Computed values

IrLa6O12 (space group #148), +3% biaxial strain in the (0001) plane, other dimensions held / r²SCAN / total magnetic moment per atom: 0.16 μB per atom